TaTeSe, sheet, on the lattice of MoTeSe
functional: DFT (r2SCAN)
nearest-neighbor distance averaged over all atoms: 2.627 Å
thickness excluding van der Waals radii: 3.942 Å
average distance from the Ta site to its 6 nearest neighbors: 2.676 Å

TaWCN in Pmm2, (001)-plane biaxial strain: +2%, cell clamped out of plane
functional: DFT (PBEsol)
nearest-neighbor distance averaged over all atoms: 2.231 Å
shortest Ta–neighbor distance in the first coordination shell: 2.240 Å
maximum distance from Ta to its first-shell neighbors: 2.246 Å

ordered Hf₀.₅Zr₀.₅O₂ in Pc, at the lattice parameters of HfTiO₄
functional: DFT (PBE)
nearest-neighbor distance averaged over all atoms: 2.021 Å
average distance from the Zr site to its 5 nearest neighbors: 2.081 Å

InTe in C2/m, at the lattice parameters of InSe
functional: PBE+D3(BJ)
nearest-neighbor distance averaged over all atoms: 2.774 Å
average distance from the Te site to its 3 nearest neighbors: 2.839 Å

Ga3B3N5P in P3m1, on the lattice of Al3B3N5P
functional: r2SCAN+rVV10
nearest-neighbor distance averaged over all atoms: 1.698 Å
Ga-site bond distance averaged over the first neighbor shell: 1.857 Å

GaAl₂As₂P in Cm, +3.6% axial strain along [100] at fixed cross-section
functional: DFT (PBE)
nearest-neighbor distance averaged over all atoms: 2.448 Å
shortest As–neighbor distance in the first coordination shell: 2.485 Å
maximum distance from As to its first-shell neighbors: 2.551 Å

FePd₂PtNi₄ in P4mm, at the lattice parameters of FeCo₂PtNi₄
functional: DFT (PBE)
nearest-neighbor distance averaged over all atoms: 2.466 Å
average distance from the Pd site to its 12 nearest neighbors: 2.606 Å

Ga₄TeSeS₂ in P3m1, (0001)-plane biaxial strain: +1.6%, cell clamped out of plane
functional: PBE+D3(BJ)
nearest-neighbor distance averaged over all atoms: 2.465 Å
shortest S–neighbor distance in the first coordination shell: 2.423 Å
maximum distance from S to its first-shell neighbors: 2.424 Å

K2NiF4-type Ba₂ZrO₄, +3% axial strain along [110] at fixed cross-section
functional: DFT (PBE)
nearest-neighbor distance averaged over all atoms: 2.287 Å
shortest Zr–neighbor distance in the first coordination shell: 2.123 Å
maximum distance from Zr to its first-shell neighbors: 2.144 Å

InSn₅ in F222, (001)-plane biaxial strain: +2%, cell clamped out of plane
functional: DFT (PBE)
nearest-neighbor distance averaged over all atoms: 3.092 Å
shortest In–neighbor distance in the first coordination shell: 3.118 Å
maximum distance from In to its first-shell neighbors: 3.292 Å

PtInPb in Imma, at the lattice parameters of PtCdPb
functional: DFT-LDA
nearest-neighbor distance averaged over all atoms: 2.795 Å
average distance from the In site to its 4 nearest neighbors: 2.748 Å

Pb₂HfZrO₆ in P4/mmm, at the lattice parameters of Pb₂HfTiO₆
functional: DFT (PBEsol)
nearest-neighbor distance averaged over all atoms: 2.168 Å
average distance from the Zr site to its 6 nearest neighbors: 2.014 Å

MoRu₃ in P3m1, +3% axial strain along [0001] at fixed cross-section
functional: DFT (r2SCAN)
nearest-neighbor distance averaged over all atoms: 2.702 Å
shortest Mo–neighbor distance in the first coordination shell: 2.727 Å
maximum distance from Mo to its first-shell neighbors: 3.044 Å

AuPb₄ in Ccce, at the lattice parameters of AuSn₄
functional: DFT (r2SCAN)
nearest-neighbor distance averaged over all atoms: 2.856 Å
average distance from the Pb site to its 4 nearest neighbors: 2.982 Å

AuAg₃In₂ in P6̄m2, (0001)-plane biaxial strain: +3.6%, cell clamped out of plane
functional: DFT (PBEsol)
nearest-neighbor distance averaged over all atoms: 2.829 Å
shortest Ag–neighbor distance in the first coordination shell: 2.827 Å
maximum distance from Ag to its first-shell neighbors: 3.176 Å

CPb₃ in P4̄m2, (001)-plane biaxial strain: +3%, cell clamped out of plane
functional: DFT (PBEsol)
nearest-neighbor distance averaged over all atoms: 2.571 Å
shortest C–neighbor distance in the first coordination shell: 2.297 Å
maximum distance from C to its first-shell neighbors: 2.297 Å